Calculated properties

At the r²SCAN + T-matrix and Boltzmann transport level, Gd incorporated on the Si sublattice (Gd$_{\mathrm{Si}}$) in 4H-SiC (P6$_{3}$mc) (4H structure, k site of the Si sublattice, defect charge -1, 1e20 defects per cm³, BTE-RTA at 300 K, phonon-carrier scattering excluded) (remark: this method missed its lab check on dopants that give free carriers; the defect's scattering is probably a little low) shows a frequency at which the cumulative κ$_{L}$ reaches 50% of its total of 5.8 THz and a Λ$_{ph}$ at 50% cumulative κ$_{ph}$ of 87 nm.
According to PBEsol (partly with r²SCAN force constants) + T-matrix and Boltzmann transport, interstitial Zn in C (Fd-3m) (charge -1, 1 unpaired electron, no free-carrier scattering, 1e20 defects/cm³, 300 K, relaxation-time approximation) (remark: the same calculation in r2SCAN missed its lab check on dopants that give free carriers; leaves out scattering by the defect's spin or reorientation; from a small supercell, whose images affect the defect strongly) has a frequency at which the cumulative κ$_{L}$ reaches 50% of its total of 5.0 THz and a Λ$_{ph}$ at 50% cumulative κ$_{ph}$ of 810 nm.
At the PBEsol (partly with r²SCAN force constants) + T-matrix and Boltzmann transport level, B incorporated on the P sublattice (B$_{\mathrm{P}}$) in InP (-2 charge state, 1 × 10²⁰ defects per cm³, at 300 K within the relaxation time approximation, excluding scattering by free carriers) (remark: the same calculation in r2SCAN missed its lab check on dopants that give free carriers; the defect's scattering is probably a little low) shows a frequency at which the cumulative κ$_{L}$ reaches 50% of its total of 1.2 THz and a Λ$_{ph}$ at 50% cumulative κ$_{ph}$ of 590 nm.
At the r²SCAN + T-matrix and Boltzmann transport level, Sb on Zn's site in ZnInGaO4 (R3m) (ordered model, charge +3, no free-carrier scattering, 1e20 defects/cm³, 300 K, relaxation-time approximation) (remark: this method missed its lab check on dopants that give free carriers; the defect's scattering is probably a little low; the real, disordered material conducts heat much less well) shows a frequency at which the cumulative κ$_{L}$ reaches 50% of its total of 1.3 THz and a Λ$_{ph}$ at 50% cumulative κ$_{ph}$ of 280 nm.
At the HSE06 (partly with r²SCAN force constants) + T-matrix and Boltzmann transport level, B on Al's site in wurtzite AlN (P63mc) (neutral, 1e20 defects/cm³, 300 K, relaxation-time approximation) (remark: the same calculation in r2SCAN missed its lab check) shows a frequency at which the cumulative κ$_{L}$ reaches 50% of its total of 4.3 THz and a Λ$_{ph}$ at 50% cumulative κ$_{ph}$ of 420 nm.
According to PBEsol (partly with r²SCAN force constants) + T-matrix and Boltzmann transport, Ca incorporated on the Sn sublattice (Ca$_{\mathrm{Sn}}$) in rutile SnO$_{2}$ (P4$_{2}$/mnm) (-2 charge state, 1 × 10²⁰ defects per cm³, at 300 K within the relaxation time approximation, excluding scattering by free carriers) (remark: the same calculation in r2SCAN missed its lab check on dopants that give free carriers; the defect's scattering is probably a little low) has a frequency at which the cumulative κ$_{L}$ reaches 50% of its total of 2.6 THz and a Λ$_{ph}$ at 50% cumulative κ$_{ph}$ of 66 nm.
According to r²SCAN + T-matrix and Boltzmann transport, a vacant B lattice site in cubic BAs (F$\bar{4}$3m) (-3 charge state, 1 × 10²⁰ defects per cm³, at 300 K within the relaxation time approximation, excluding scattering by free carriers) (remark: this method missed its lab check on dopants that give free carriers; a lower structure may have been missed; this charge state may not be the stable one) has a frequency at which the cumulative κ$_{L}$ reaches 50% of its total of 1.9 THz and a Λ$_{ph}$ at 50% cumulative κ$_{ph}$ of 610 nm.
At the r²SCAN + T-matrix and Boltzmann transport level, P incorporated on the O sublattice (P$_{\mathrm{O}}$) in corundum (Al$_{2}$O$_{3}$) (1 × 10²⁰ cm⁻³ neutral defects, each with 1 unpaired spin, at 300 K within the RTA) (remark: this method missed its lab check; leaves out scattering by the defect's spin or reorientation) shows a frequency at which the cumulative κ$_{L}$ reaches 50% of its total of 3.9 THz and a Λ$_{ph}$ at 50% cumulative κ$_{ph}$ of 53 nm.
At the PBEsol (partly with r²SCAN force constants) + T-matrix and Boltzmann transport level, Au incorporated on the Mg sublattice (Au$_{\mathrm{Mg}}$) in MgO (-1 charge state, 1 × 10²⁰ defects per cm³, at 300 K within the relaxation time approximation, excluding scattering by free carriers) (remark: the same calculation in r2SCAN missed its lab check on dopants that give free carriers; the defect's scattering is probably a little low; may not be converged in the phonon mesh) shows a frequency at which the cumulative κ$_{L}$ reaches 50% of its total of 6.7 THz and a Λ$_{ph}$ at 50% cumulative κ$_{ph}$ of 22 nm.
At the HSE06 (partly with r²SCAN force constants) + T-matrix and Boltzmann transport level, substitutional Bi (Bi$_{\mathrm{Ge}}$) in Ge (+1 charge state, 1 × 10²⁰ defects per cm³, at 300 K within the relaxation time approximation, excluding scattering by free carriers) (remark: the same calculation in r2SCAN missed its lab check on dopants that give free carriers) shows a frequency at which the cumulative κ$_{L}$ reaches 50% of its total of 0.99 THz and a Λ$_{ph}$ at 50% cumulative κ$_{ph}$ of 780 nm.
At the PBEsol (partly with r²SCAN force constants) + T-matrix and Boltzmann transport level, Ta incorporated on the B sublattice (Ta$_{\mathrm{B}}$) in zinc blende BN (defect conc. 1E20/cm³, zero charge, 2 unpaired e⁻, temp. 300 K, relaxation-time approx.) (remark: the same calculation in r2SCAN missed its lab check; leaves out scattering by the defect's spin or reorientation; rough, as a distortion around the defect is nearly unstable; the force constants are rough) shows a frequency at which the cumulative κ$_{L}$ reaches 50% of its total of 10 THz and a Λ$_{ph}$ at 50% cumulative κ$_{ph}$ of 110 nm.
According to HSE06 (partly with r²SCAN force constants) + T-matrix and Boltzmann transport, As at an interstitial site (As$_{\mathrm{i}}$) in c-In$_{2}$O$_{3}$ (+3 charge state, 1 × 10²⁰ defects per cm³, at 300 K within the relaxation time approximation, excluding scattering by free carriers) (remark: the same calculation in r2SCAN missed its lab check on dopants that give free carriers; the defect's scattering is probably a little low; rough, as an atom is too loosely held to be harmonic) has a frequency at which the cumulative κ$_{L}$ reaches 50% of its total of 1.8 THz and a Λ$_{ph}$ at 50% cumulative κ$_{ph}$ of 23 nm.
According to r²SCAN + T-matrix and Boltzmann transport, Li on Zn's site in wurtzite ZnO (P63mc) (charge -1, no free-carrier scattering, 1e20 defects/cm³, 300 K, relaxation-time approximation) (remark: this method missed its lab check on dopants that give free carriers; the defect's scattering is probably a little low) has a frequency at which the cumulative κ$_{L}$ reaches 50% of its total of 2.0 THz and a Λ$_{ph}$ at 50% cumulative κ$_{ph}$ of 130 nm.
According to PBEsol (partly with r²SCAN force constants) + T-matrix and Boltzmann transport, La incorporated on the Ga sublattice (La$_{\mathrm{Ga}}$) in GaAs (neutral, La relaxed off-center, defect concentration 1 × 10²⁰ cm⁻³, 300 K, RTA) (remark: the same calculation in r2SCAN missed its lab check; from a small supercell, whose images affect the defect strongly) has a frequency at which the cumulative κ$_{L}$ reaches 50% of its total of 1.0 THz and a Λ$_{ph}$ at 50% cumulative κ$_{ph}$ of 170 nm.
According to PBEsol (partly with r²SCAN force constants) + T-matrix and Boltzmann transport, vanadium incorporated on the Si sublattice in zinc blende GeSi (F$\bar{4}$3m) (RTA at 300 K, ordered configuration, 1×10²⁰ cm⁻³ defects in the -1 charge state with 2 unpaired electrons each, without scattering by free carriers) (remark: the same calculation in r2SCAN missed its lab check on dopants that give free carriers; leaves out scattering by the defect's spin or reorientation; from a small supercell, whose images affect the defect strongly; the real, disordered material conducts heat much less well) has a frequency at which the cumulative κ$_{L}$ reaches 50% of its total of 1.3 THz and a Λ$_{ph}$ at 50% cumulative κ$_{ph}$ of 930 nm.
According to r²SCAN + T-matrix and Boltzmann transport, H incorporated on the O sublattice (H$_{\mathrm{O}}$) in corundum-type Ga$_{2}$O$_{3}$ (+1 charge state, 1 × 10²⁰ defects per cm³, at 300 K within the relaxation time approximation, excluding scattering by free carriers) (remark: this method missed its lab check on dopants that give free carriers; the defect's scattering is probably a little low) has a frequency at which the cumulative κ$_{L}$ reaches 50% of its total of 2.5 THz and a Λ$_{ph}$ at 50% cumulative κ$_{ph}$ of 67 nm.
At the HSE06 (partly with r²SCAN force constants) + T-matrix and Boltzmann transport level, W incorporated on the Ga sublattice (W$_{\mathrm{Ga}}$) in GaP (defect density 1e20 cm-3, +1 charge state, 2 unpaired spins, 300 K, BTE-RTA, electron-phonon scattering not included) (remark: the same calculation in r2SCAN missed its lab check on dopants that give free carriers; the defect's scattering is probably a little low; leaves out scattering by the defect's spin or reorientation; from a small supercell, whose images affect the defect strongly) shows a frequency at which the cumulative κ$_{L}$ reaches 50% of its total of 1.4 THz and a Λ$_{ph}$ at 50% cumulative κ$_{ph}$ of 520 nm.
At the r²SCAN + T-matrix and Boltzmann transport level, Si at an interstitial site (Si$_{\mathrm{i}}$) in B3 AlP (+2 charge state, 1 × 10²⁰ defects per cm³, at 300 K within the relaxation time approximation, excluding scattering by free carriers) (remark: this method missed its lab check on dopants that give free carriers; the defect's scattering is probably a little low; rough, as an atom is too loosely held to be harmonic) shows a frequency at which the cumulative κ$_{L}$ reaches 50% of its total of 3.4 THz and a Λ$_{ph}$ at 50% cumulative κ$_{ph}$ of 75 nm.
According to r²SCAN + T-matrix and Boltzmann transport, O incorporated on the N sublattice (O$_{\mathrm{N}}$) in β-Si$_{3}$N$_{4}$ (P6$_{3}$/m) (N(2c) site on the C$_{3}$ axis, q = -1, no phonon–carrier scattering, n$_{def}$ = 1×10²⁰ cm⁻³, T = 300 K, BTE-RTA) (remark: this method missed its lab check on dopants that give free carriers; the defect's scattering is probably a little low; this method makes the pure crystal's conductivity far too high) has a frequency at which the cumulative κ$_{L}$ reaches 50% of its total of 3.5 THz and a Λ$_{ph}$ at 50% cumulative κ$_{ph}$ of 430 nm.
According to PBEsol (partly with r²SCAN force constants) + T-matrix and Boltzmann transport, Cl incorporated on the As sublattice (Cl$_{\mathrm{As}}$) in InAs (+2 charge state, 1 × 10²⁰ defects per cm³, at 300 K within the relaxation time approximation, excluding scattering by free carriers) (remark: the same calculation in r2SCAN missed its lab check on dopants that give free carriers; the defect's scattering is probably a little low; the host's gap nearly or wholly closes in this functional) has a frequency at which the cumulative κ$_{L}$ reaches 50% of its total of 0.78 THz and a Λ$_{ph}$ at 50% cumulative κ$_{ph}$ of 280 nm.
According to r²SCAN + T-matrix and Boltzmann transport, Y incorporated on the B sublattice (Y$_{\mathrm{B}}$) in zinc blende BP (F$\bar{4}$3m) (neutral, Y relaxed off-center, defect concentration 1 × 10²⁰ cm⁻³, 300 K, RTA) (remark: this method missed its lab check; may not be converged in the phonon mesh) has a frequency at which the cumulative κ$_{L}$ reaches 50% of its total of 4.8 THz and a Λ$_{ph}$ at 50% cumulative κ$_{ph}$ of 99 nm.
At the PBEsol (partly with r²SCAN force constants) + T-matrix and Boltzmann transport level, Mg on Al's site in zinc-blende AlAs (F-43m) (charge -1, no free-carrier scattering, 1e20 defects/cm³, 300 K, relaxation-time approximation) (remark: the same calculation in r2SCAN missed its lab check on dopants that give free carriers; the defect's scattering is probably a little low) shows a frequency at which the cumulative κ$_{L}$ reaches 50% of its total of 1.6 THz and a Λ$_{ph}$ at 50% cumulative κ$_{ph}$ of 370 nm.